Computed values

crystal; case; functional; remark; result
gas-phase reaction Pb(NMe2)4 → PbH(NMe2)3 + MeN=CH2; -; CCSD(T)//PBE0-D3(BJ); not checked against measurements; single-step enthalpy barrier at 298 K 143.2 kJ mol⁻¹
gas-phase oxidative-addition pathway from Co(CO)₂(NO) + CH₃OH to CoH(CH₃O)(CO)₂(NO); -; r²SCAN-D4//ωB97X-D3(BJ); "the same calculation in ωB97M-V missed its lab check on activation energies; spin-contaminated"; activation enthalpy at 298 K relative to the separated reactants on the singlet surface 85.9 kJ mol⁻¹
gas-phase reaction MoO2Br2 + NH3 → MoO2Br(NH2) + HBr; -; ωB97M-V//PBE0-D3(BJ); "not checked against measurements; the barrier from the reactants' complex may be much higher"; "one-step activation enthalpy at 298 K relative to the separated reactants 75.9 kJ mol⁻¹; apparent Gibbs free energy barrier of the single step at 298 K and 1 bar, relative to infinitely separated reactants 117 kJ mol⁻¹; apparent Gibbs free energy barrier of the single step at 500 K and 1 bar, relative to infinitely separated reactants 147 kJ mol⁻¹; apparent Gibbs free energy barrier of the single step at 700 K and 1 bar, relative to infinitely separated reactants 176 kJ mol⁻¹"
the gas-phase ligand exchange MoF6 + Zn(C2H5)2 → Mo(C2H5)F5 + Zn(C2H5)F; -; PW6B95-D3(BJ)//ωB97X-D3(BJ); not checked against measurements; activation enthalpy at 298 K relative to the separated reactants on the singlet surface 20.4 kJ mol⁻¹
gas-phase reaction Li(Me-amd) + H2O → Li(OH) + HMe-amd; Me-amd: N,N'-dimethylacetamidinato; ωB97M-V//PBE0-D3(BJ); "not checked against measurements; the saddle lies below the separated products; the reactants first form a complex; the barrier from the reactants' complex may be much higher"; "one-step activation enthalpy at 298 K relative to the separated reactants -65.5 kJ mol⁻¹; apparent Gibbs free energy barrier of the single step at 298 K and 1 bar, relative to infinitely separated reactants -21 kJ mol⁻¹; apparent Gibbs free energy barrier of the single step at 500 K and 1 bar, relative to infinitely separated reactants 10 kJ mol⁻¹; apparent Gibbs free energy barrier of the single step at 700 K and 1 bar, relative to infinitely separated reactants 41 kJ mol⁻¹"
gas-phase reaction Al(CH3)3 → Al(CH2)(CH3) + CH4; -; r²SCAN-D4//PBE0-D3(BJ); the same calculation in ωB97M-V missed its lab check on main-group barriers; single-step activation enthalpy at 298 K 299.4 kJ mol⁻¹
gas-phase reaction SnCl3(NiPr2) → SnHCl3 + iPrN=CMe2; -; PBE0-D3(BJ); not checked against measurements; "single-step enthalpy barrier at 298 K 198.3 kJ mol⁻¹; one-step entropy change on activation at 298 K and 1 bar -12 J/(mol K)"
gas-phase abstraction from SnCl₂ by SiH₃ to form SnCl and SiH₃Cl; -; ωB97M-V//ωB97X-D3(BJ); this method missed its lab check on activation energies; ΔH‡(298 K) relative to separated reactants on the doublet surface -37.7 kJ mol⁻¹
gas-phase oxygen transfer Ir(acac) + N2O → IrO(acac) + N2; acac: acetylacetonate; ωB97M-V//ωB97X-D3(BJ); "this method missed its lab check on activation energies; strong spin-orbit coupling is left out"; activation enthalpy at 298 K relative to the separated reactants on the singlet surface -59.5 kJ mol⁻¹
gas-phase reaction InH2Et → InH + C2H6; -; ωB97M(2)//PBE0-D3(BJ); not checked against measurements; single-step enthalpy barrier at 298 K 240.2 kJ mol⁻¹
the gas-phase reaction MoO2Cl2 + NH3 → MoO2Cl(NH2) + HCl; -; ωB97M(2)//PBE0-D3(BJ); "not checked against measurements; the barrier from the reactants' complex may be much higher"; one-step activation enthalpy at 298 K relative to the separated reactants 72.7 kJ mol⁻¹
gas-phase reaction Hf(NHiPr)(NMe2)3 → HfH(NMe2)3 + HN=CMe2; -; ωB97M(2)//PBE0-D3(BJ); "not checked against measurements; the saddle lies below the separated products"; single-step enthalpy barrier at 298 K 145.8 kJ mol⁻¹
gas-phase reaction MoO2Br2 + H2 → MoO2HBr + HBr; -; CCSD(T)//PBE0-D3(BJ); not checked against measurements; one-step activation enthalpy at 298 K relative to the separated reactants 149.6 kJ mol⁻¹
gas-phase reaction MoHCl3(NCMe)2 → MoCl2(NCMe)2 + HCl; NCMe: acetonitrile; ωB97M-V//PBE0-D3(BJ); "not checked against measurements; the products need a change of spin"; "single-step enthalpy barrier at 298 K 143.2 kJ mol⁻¹; single-step Gibbs free energy barrier at 298 K and 1 bar 137 kJ mol⁻¹; single-step Gibbs free energy barrier at 500 K and 1 bar 134 kJ mol⁻¹; single-step Gibbs free energy barrier at 700 K and 1 bar 132 kJ mol⁻¹"
gas-phase reaction Hf(NiPr2)(OMe)3 → Hf(NHiPr)(OMe)3 + propene; -; r²SCAN-D4//PBE0-D3(BJ); not checked against measurements; single-step enthalpy barrier at 298 K 271.2 kJ mol⁻¹
gas-phase reaction cyclo[C(CH2CH3)CH2CH2CH2CH] → cyclo[C(CH2CH3)CHCH2CHCH] + H2; -; PBE0-D3(BJ); the same calculation in ωB97M-V missed its lab check on main-group barriers; "single-step activation enthalpy at 298 K 234.6 kJ mol⁻¹; activation entropy of an individual reaction step at 298 K and 1 bar -6 J/(mol K)"
ligand redistribution AlF₃(g) + SiH₂Cl₂(g) → AlClF₂(g) + SiH₂ClF(g); -; ωB97M-V//ωB97X-D3(BJ); not checked against measurements; activation enthalpy at 298 K relative to the separated reactants on the singlet surface -20.2 kJ mol⁻¹
gas-phase reaction SiH2(NEt2)2 + NH3 → SiH2(NH2)(NEt2) + HNEt2; -; ωB97M-V//PBE0-D3(BJ); "not checked against measurements; the barrier from the reactants' complex may be much higher"; "one-step activation enthalpy at 298 K relative to the separated reactants 112.9 kJ mol⁻¹; apparent Gibbs free energy barrier of the single step at 298 K and 1 bar, relative to infinitely separated reactants 164 kJ mol⁻¹; apparent Gibbs free energy barrier of the single step at 500 K and 1 bar, relative to infinitely separated reactants 198 kJ mol⁻¹; apparent Gibbs free energy barrier of the single step at 700 K and 1 bar, relative to infinitely separated reactants 232 kJ mol⁻¹"
gas-phase reaction SiI3OCH(CH3)2 → CH3CHCH2 + SiI3OH; -; ωB97M(2)//PBE0-D3(BJ); the same calculation in ωB97M-V missed its lab check on main-group barriers; single-step activation enthalpy at 298 K 218.6 kJ mol⁻¹
gas-phase reaction Hf(N(CH3)2)3Cp + SiH3OH → Hf(N(CH3)2)3(OSiH3) + CpH; "second reactant: a molecular model of a lone silanol, in its smallest model; surface modeled: silica"; ωB97M-V//ωB97X-D3(BJ); not checked against measurements; activation enthalpy at 298 K relative to the separated reactants on the singlet surface 45.9 kJ mol⁻¹
protonolysis channel of the gas-phase TaCl₅ + CH₃CH(CH₃)OH reaction leading to Ta(CH₃CH(CH₃)O)Cl₄ + HCl; -; r²SCAN-D4//ωB97X-D3(BJ); the same calculation in ωB97M-V missed its lab check on activation energies; activation enthalpy at 298 K relative to the separated reactants on the singlet surface -27.2 kJ mol⁻¹
gas-phase reaction TiCp(OMe)3 + H2 → TiH(OMe)3 + CpH; -; ωB97M-V//PBE0-D3(BJ); not checked against measurements; "one-step activation enthalpy at 298 K relative to the separated reactants 202.6 kJ mol⁻¹; apparent Gibbs free energy barrier of the single step at 298 K and 1 bar, relative to infinitely separated reactants 234 kJ mol⁻¹; apparent Gibbs free energy barrier of the single step at 500 K and 1 bar, relative to infinitely separated reactants 257 kJ mol⁻¹; apparent Gibbs free energy barrier of the single step at 700 K and 1 bar, relative to infinitely separated reactants 282 kJ mol⁻¹"
the gas-phase reaction Rh(acac)(cod) → Rh(CH3)(cod) + CH3C(O)CHCO; acac: acetylacetonate, cod: 1,5-cyclooctadiene; PBE0-D3(BJ); "the same calculation in ωB97M-V missed its lab check on main-group barriers; the saddle lies below the separated products; a bond opens before this saddle, over an unknown barrier"; "single-step activation enthalpy at 298 K 176.7 kJ mol⁻¹; activation entropy of an individual reaction step at 298 K and 1 bar -9 J/(mol K)"
gas-phase reaction InCl2(O2CH) → InHCl2 + CO2; -; PBE0-D3(BJ); not checked against measurements; "single-step enthalpy barrier at 298 K 147.7 kJ mol⁻¹; one-step entropy change on activation at 298 K and 1 bar 7 J/(mol K)"
the gas-phase reaction TaO(NMe2)3 → Ta(O)H(NMe2)2 + MeN=CH2; -; CCSD(T)//PBE0-D3(BJ); not checked against measurements; single-step enthalpy barrier at 298 K 193.5 kJ mol⁻¹
the gas-phase reaction AsH2(NEtMe) → AsH2(NHMe) + C2H4; -; ωB97M-V//PBE0-D3(BJ); not checked against measurements; "single-step enthalpy barrier at 298 K 273.3 kJ mol⁻¹; single-step Gibbs free energy barrier at 298 K and 1 bar 273 kJ mol⁻¹; single-step Gibbs free energy barrier at 500 K and 1 bar 273 kJ mol⁻¹; single-step Gibbs free energy barrier at 700 K and 1 bar 273 kJ mol⁻¹"
gas-phase reaction Al(CH3CH(CH2)CH3)2(N(CH3)2) → AlH(CH3CH(CH2)CH3)(N(CH3)2) + CH3C(CH2)CH3; -; rev-vdW-DF2//PBE0-D3(BJ); the same calculation in ωB97M-V missed its lab check on main-group barriers; single-step activation enthalpy at 298 K 111.7 kJ mol⁻¹
addition channel of the gas-phase MoO₂Br₂ + HI reaction leading to MoO(OH)Br₂I; -; ωB97M-V//ωB97X-D3(BJ); "not checked against measurements; part of the path wasn't followed, so the barrier may be higher"; activation enthalpy at 298 K relative to the separated reactants on the singlet surface 68.1 kJ mol⁻¹
gas-phase protolysis MoO2Br2 + (CH3)3CNH2 → MoO2((CH3)3CNH)Br + HBr; -; ωB97M-V//ωB97X-D3(BJ); this method missed its lab check on activation energies; activation enthalpy at 298 K relative to the separated reactants on the singlet surface 37.3 kJ mol⁻¹
gas-phase silyl group transfer between AlH(CH₃)₂ and SiH₄ producing Al(SiH₃)(CH₃)₂ and H₂; -; CCSD(T)//ωB97X-D3(BJ); not checked against measurements; activation enthalpy at 298 K relative to the separated reactants on the singlet surface 110.9 kJ mol⁻¹
gas-phase reaction Sn(NiPr2)4 → SnH(NiPr2)3 + iPrN=CMe2; -; ωB97M-V//PBE0-D3(BJ); not checked against measurements; "single-step enthalpy barrier at 298 K 246.5 kJ mol⁻¹; single-step Gibbs free energy barrier at 298 K and 1 bar 247 kJ mol⁻¹; single-step Gibbs free energy barrier at 500 K and 1 bar 247 kJ mol⁻¹; single-step Gibbs free energy barrier at 700 K and 1 bar 247 kJ mol⁻¹"
the gas-phase reaction MoCl4(thf)2 + SiH4 → MoHCl3(thf)2 + SiH3Cl; thf: tetrahydrofuran; ωB97M-V//PBE0-D3(BJ); "not checked against measurements; oxidative addition wasn't searched"; "one-step activation enthalpy at 298 K relative to the separated reactants 73.2 kJ mol⁻¹; apparent Gibbs free energy barrier of the single step at 298 K and 1 bar, relative to infinitely separated reactants 116 kJ mol⁻¹; apparent Gibbs free energy barrier of the single step at 500 K and 1 bar, relative to infinitely separated reactants 147 kJ mol⁻¹; apparent Gibbs free energy barrier of the single step at 700 K and 1 bar, relative to infinitely separated reactants 178 kJ mol⁻¹"